Simulation summary

We ran r²SCAN-D4//ωB97X-D3(BJ) on the gas-phase ion-pair formation e⁻ + Ge(hmds)2 → Ge(hmds)⁺ + hmds⁻ + e⁻ (hmds: bis(trimethylsilyl)amido) (remark: not checked against measurements) and found that its thermodynamic threshold energy at 0 K is 6.59 eV.
When the solution-phase oxidation by HO₂⁻ of the Si–Sn linkage in SiH₃–SnH₃ (a cluster mimicking SiGeSn, with water as solvent) (3 further explicit waters, etchant at 1 mol/L, multistep oxidation) is calculated with ωB97M-V/C-PCM//B3LYP-D4 (remark: this method missed its lab check; no saddle was found, so a constrained structure stands in for it; in ωB97M-V/SMD it lies below a neighboring minimum, so is no barrier from that side), the relative free energy of TS2 at 25 °C (Si-Sn cleavage, separated reactants taken as zero) is 8.4 kJ mol⁻¹.
We ran G0W0 from r²SCAN + r²SCAN relaxation energies on interstitial Pt in ZrSiO4 (I41/amd) (remark: a lower state may be missing; spin-orbit coupling matters here, and is left out; less sure for a partly filled d or f shell; the host's gap may be too narrow; not converged with the cell's size; not checked against measurements) and found that its (0/2-) charge transition level above the VBM is 5.33 eV.
When an In atom (bonded to 5 O and 1 H; to 5 O without the defect; 1.98 Å from the defect) at an O vacancy holding one H (charge +1; as H on metal; the missing O was bonded to 4 In; nearest metals In at 2.3 Å, In at 2.4 Å, In at 2.5 Å, In at 2.6 Å and In at 3.5 Å) in In₂O₃ in the amorphous phase is calculated with HSE06 on r²SCAN geometries (remark: such values missed their lab check, which had only other elements; a learned potential made the glass), the quadrupole coupling constant C_Q of ¹¹⁵In is -281 MHz.
When Ce on Zn's site in wurtzite ZnO (P63mc) (charge +2, no free-carrier scattering, 1e20 defects/cm³, averaged over directions) is calculated with HSE06 (partly with r²SCAN force constants) + T-matrix and Boltzmann transport (remark: the same calculation in r2SCAN missed its lab check on dopants that give free carriers; the defect's scattering is probably a little low), the κ_L (300 K, boundary MFP 20 nm) is 8.15 W m-1 K-1, the κ_L (300 K, boundary MFP 100 nm) is 13.0 W m-1 K-1 and the κ_L (300 K, boundary MFP 1000 nm) is 17.8 W m-1 K-1.
When the Vac_N–C_B complex in hexagonal BN (at the measured lattice, charge -1, spin 1/2, about C1 symmetry, nucleus: B with 3 N at 1.42 to 1.47 Å, 2.42 Å from the atom with the most spin) is calculated with PBEsol on HSE06 geometries (remark: this charge is never the stable one), the a_iso(¹¹B) is -0.01 MHz, the b(¹¹B) (A∥ = a + 2b) is 1.94 MHz, the ¹¹B quadrupolar coupling constant C_Q is 3.41 MHz and the spin density integrated over the atom's Voronoi cell is 0.033 electrons.
We ran r2SCAN meta-GGA on wurtzite AlN:O with 6.25% anion-site substitution and 2.08% of cation sites vacant for charge compensation ((0001) film at -2% biaxial strain, Al47N45O3 cell, lowest unconstrained path found for polarization reversal in 48 formula units) (remark: not checked against measurements) and found that its polarization switching barrier is 87.4 meV per formula unit.
When AlP:S (F-43m, N_S = 3.8×10²⁰ cm⁻³, 1.56% of P sites) (periodic array of neutral dopants, at the undoped r2SCAN lattice, no spin-orbit coupling) is calculated with TASK on r²SCAN geometries (remark: not checked against measurements), the electron Fermi energy (E_F − E_c) from the unperturbed host band structure at the same carrier concentration is 0.245 eV and the Fermi-level density of states N(E_F) for the same number of electrons in rigid host bands is 2.5e+21 per eV per cm³.
When orthorhombic Pmc2₁ MgZnO₂ with In at 1.3×10²¹ cm⁻³ on 6.25% of Zn sites (ordered alloy, periodic array of neutral dopants, at the undoped r2SCAN lattice, no spin-orbit coupling) is calculated with HSE06 on r²SCAN geometries (remark: not checked against measurements), the free-electron-to-donor ratio n/N_D is 1 and the calculated undoped band-gap energy E_g0 is 3.844 eV.
We ran HSE06 hybrid DFT on Vac_Te in ZnTe (net spin 1 μB at charge +1 and 0 μB at charge 0) (remark: one charge is never the lowest (negative U); one vibration describes it poorly; from an extrapolated curve; such values missed their lab check) and found that its S_HR in charge state +1, from the geometry of charge state 0 is 100.
When the gas-phase dissociation NiMe2(cod) → NiMe2 + cod (cod: 1,5-cyclooctadiene) is calculated with B2GP-PLYP-D3(BJ)//ωB97X-D3(BJ) (remark: not checked against measurements; a ground state's spin is unsure), the ΔE_diss(0 K) is 2.41 eV.
When the solution-phase equilibrium [Sr(C₄H₅O₆)(H₂O)₇]⁺ ⇄ [Sr(C₄H₄O₆)(H₂O)₆] + H⁺ + H₂O (solvent: water) (ligand, in any protonation state: L-tartrate) is calculated with ωB97M-V/SMD//B3LYP-D4 with no outer waters and a literature proton hydration energy (remark: this method missed its lab check; the method's mean absolute error on like measurements is 4.1 log units), the acidity constant pK_a at 25 °C is 1.0 and the ΔG°_rxn(25 °C) is 5.8 kJ mol⁻¹.
We ran DLPNO-CCSD(T)/CBS//B3LYP-D4 plus ωB97M-V/SMD solvation on F⁻-mediated splitting of SiF₃-OSi(OH)₃ (SiO₂ model cluster) at its Si–O bond under aqueous conditions (1 further explicit water, etchant at 1 mol/L, associative path) (remark: this method missed its lab check; with so few waters the barrier may be far off) and found that its ΔG‡(25 °C, largest rise from reactants or any earlier minimum) is 81.0 kJ mol⁻¹ and its per-bond log10 TST rate (rate in s⁻¹) for 1 M etchant at T = 25 °C is -1.4.
We ran rev-vdW-DF2 on the band of the In-O stretch of OH bonded to Hf and In (one mode per cell) at the reacting site after the step O-HfCl3* + H2O → O-HfCl2(OH)* + HCl (earlier: HfCl4 binds at O-H and loses Cl as HCl) on amorphous InGaZnO4 with 6.9 OH per nm² (1.2 nm² cell) (remark: not checked against measurements; one small patch, and a learned potential made the glass; other bonds also changed, which the equation doesn't show; the product may have lower forms) and found that its infrared intensity I_⊥ (per cell, field perpendicular to the surface plane) is 13 km/mol.
We ran HSE06 on r²SCAN geometries on an O atom (bonded to 1 In and 2 Ga; 2.81 Å from the defect) at an O vacancy holding one H (charge -1; as H on metal; the missing O was bonded to 3 Ga; nearest metals Ga at 1.8 Å, Ga at 1.8 Å, Ga at 2.0 Å, Ga at 3.3 Å and Ga at 3.6 Å) in amorphous ternary oxide containing indium and gallium in a mole ratio of 1 to 5 (remark: such values missed their lab check; a learned potential made the glass; metals trap two of the electrons, and in HSE06 such forms are almost never as stable as charge +1) and found that its C_Q(¹⁷O) is 5.23 MHz.
When an O atom (bonded to 3 Ga; 2.69 Å from the defect) (the higher in coupling of 2 such) at an O vacancy (charge +2; the missing O was bonded to 3 Ga; nearest metals Ga at 1.9 Å, Ga at 2.4 Å, Ga at 2.7 Å, Ga at 3.0 Å and Ga at 3.2 Å) in Ga₂O₃ in the amorphous phase is calculated with HSE06 on r²SCAN geometries (remark: such values missed their lab check; a learned potential made the glass), the C_Q(¹⁷O) is 6.51 MHz.
When a Ga atom (neighbours O at 1.82, 1.83, 1.84 and 1.87 Å; nearest metal Zn at 2.96 Å) in amorphous oxide with a metal composition of In:Ga:Zn = 2:1:3 (defect-free, quenched sample 5) is calculated with LAK ΔSCF on r²SCAN geometries (remark: not checked against measurements; a learned potential made the glass), the Ga 2p chemical shift in binding energy, referenced to the average of all Ga sites in the defect-free film is -0.04 eV.
When S on Zn's site in zinc-blende ZnS (F-43m) (net spin 1 μB at charge +1 and 0 μB at charge 0) is calculated with HSE06 hybrid DFT, the (+/0) charge transition level above the VBM is 0.69 eV and the donor ionization energy (+/0) is 2.69 eV.
We ran transition-state theory on HSE06-D3(BJ)//r²SCAN+rVV10 on the reaction C (second layer) + Si (top layer) → C (top layer) + Si (second layer) (direct exchange between the top two layers; the two bonded atoms swap places directly, with no adatom or vacancy to help) on bare silicon (001) wafer surface, 2×1 reconstructed (2.36 nm² cell) (remark: not checked against measurements; a bare dimer is flat rather than buckled in some state; a structure isn't fully relaxed; its electronic state is in doubt; the reference surface relaxed to a lower form; this method's largest rise lies between other states) and found that its log10[k(400 °C)/s⁻¹] is -0.9, its log10[k(600 °C)/s⁻¹] is 2.4, its log10[k(800 °C)/s⁻¹] is 4.4 and its log10[k(1000 °C)/s⁻¹] is 5.8.
We ran HSE06 on r²SCAN+rVV10 geometries on polar orthorhombic (Pca21) Hf0.5Zr0.5O2 with La on 12.5% of the cation sites and compensating vacancies on 3.12% of the O sites (clamped to the polar phase's (001) plane at +2% biaxial strain, in its own lowest orientation, one quasi-random Hf14Zr14La4O62 cell) (remark: not checked against measurements; the best-oriented polar phase is strongly distorted) and found that its calculated band gap (counting any defect levels) is 5.30 eV.
When the aqueous cleavage of the Si-C bond of SiF3-CH2CH2SiH3 (a cluster model of SiC or SiCO) by HF2⁻ (3 further explicit waters, etchant at 1 mol/L, associative path) is calculated with ωB97M-V/SMD//B3LYP-D4 (remark: this method missed its lab check), the ΔE_elec of the product complex vs. separated reactants is -164.9 kJ mol⁻¹.
We ran r²SCAN+rVV10 on the reaction Zn* + F* + SiCl4(g) → ZnCl* + SiFCl3(g) at a top Zn atom (originally bonded to 5 F) on ZnF₂(101) (1.32 nm² cell) (remark: not checked against measurements) and found that its reaction energy for uptake of the ligand is -0.95 eV.
We ran RPBE//rev-vdW-DF2 on SiH3CH3 adsorbed on Si-terminated NbSi2(10-12) precovered with 7.8 CH3O per nm² (1.53 nm² cell) (remark: the same calculation in rev-vdW-DF2 missed its lab check on clean surfaces; the surface itself rearranges; an adsorbed state may be short-lived) and found that its chemisorption or physisorption energy (negative if bound) is 0.15 eV.
We ran r²SCAN+rVV10 on wurtzite ZnO doped with Ce (2.08% of cation sites), charge-compensated by cation vacancies (2.08% of cation sites) (stress-free, one quasi-random Zn46CeO48 cell) and found that its crystallographic density is 5.782 g/cc, its effective IR-active phonon frequency for E ⊥ c is 341 cm⁻¹ and its effective polar phonon frequency along c is 366 cm⁻¹.
We ran DFT (PBEsol) on the band of the Ge-C stretch of CH3 bonded to Ge (mixed with the twist of GeH2 bonded to C and Si; 2 modes per cell) at the reacting site after the step GeH3CH3(g) → GeH2CH3* + H* (at the two atoms of one dimer (bare Si and bare Si)) on Si(001)-2×1 surface without adsorbates (2.4 nm² cell) (remark: not checked against measurements; the product may have lower forms) and found that its infrared intensity I_⊥ (per cell, field perpendicular to the surface plane) is 12 km/mol.
When an ordered monolayer of the carboxylic acid C13H26O2 (R-COOH → RCOO* + H*, R = dodecyl, H* on a surface anion) on bare rutile SnO2(110) (3.11 molecules per nm², 2 per cell) is calculated with BEEF-vdW on rev-vdW-DF2 geometries (remark: not checked against measurements; sensitive to the slab's thickness), the reaction energy per molecule relative to the uncoated surface and gas-phase molecules (negative = favorable) is -2.72 eV.
We ran a mean-field microkinetic model on r²SCAN+rVV10//rev-vdW-DF2 (worse than guessing on published processes) on thermal ALD of CoSi2 on Co/Si-terminated CoSi2(110) from Co(acac)2, then SiH2I2 (doses: 10 Pa for 2 s then 100 Pa for 10 s, with 5 s purges, acac: acetylacetonate) (remark: this model missed its lab check; the model has no sink for the precursor's carbon, so any that stays limits growth; the precursor may be bound too weakly, as this method favours another spin; no growth of CoSi2, with solid C favoured; that may be false, as this functional puts deposition too far uphill) and found that its net Co growth per cycle at 400 °C is 0.00 atoms/nm² and its net Si growth per cycle at 400 °C is 0.00 atoms/nm².
When the reaction O3* → O2* + O* on Ru(0001) precovered with 2.9 PF3 per nm² (1.02 nm² cell) is calculated with RPBE//rev-vdW-DF2 (remark: not checked against measurements; an adsorbed state may be short-lived; only a state on top of the layer, and a chemisorbed one may have been missed; it may split as it lands), the reaction energy with each species adsorbed separately is -5.28 eV.
When C diffusion along the Σ11 (113)[11̄0] symmetric tilt grain boundary in fcc Ir is calculated with RPBE (remark: the same calculation in r2SCAN missed its lab check), the E_m(C_i) along [11̄0] is 0.95 eV and the E_m(C_i) along [332̄] is 1.07 eV.
We ran r²SCAN+rVV10 on r²SCAN geometries on an interstitial Pd atom in amorphous hydrogenated silicon carbonitride, a-SiCN:H, containing 39 at.% H (charge 0, mean over cells) (remark: not checked against measurements; the glass is a bond-switching model) and found that its barrier to diffuse 10 Å from its lowest-energy site is 1.61 eV.
When Li diffusing by the vacancy mechanism in HfC (Fm3̄m, #225) (on Hf's site, paired with a vacancy of Hf) is calculated with RPBE on r²SCAN geometries (remark: not checked against measurements; activation energies built on it missed their lab check), the migration barrier in all three dimensions is 4.72 eV and the highest transition-state energy among the impurity hops, referenced to the ground-state impurity–vacancy complex is 1.92 eV.
We ran ωB97M-V/SMD//B3LYP-D4 on Ge-O bond breaking in the cluster Ge(GeH₃)(OH)₂-OGeH₃, modelling the native oxide of germanium, by HF₂⁻ in aqueous solution (3 further explicit waters, etchant at 1 mol/L, associative path) (remark: this method missed its lab check) and found that its gas-phase electronic component of the free-energy barrier at 25 °C is -68.4 kJ mol⁻¹, its continuum solvation contribution to the Gibbs energy of activation at 25 °C is 40.8 kJ mol⁻¹, its vibrational zero-point term in the activation Gibbs energy at T = 25 °C is 8.6 kJ mol⁻¹, its thermal enthalpy term ΔH‡_therm of the Gibbs energy of activation at 25 °C is -1.3 kJ mol⁻¹ and its −TΔ‡S (25 °C) is 61.3 kJ mol⁻¹.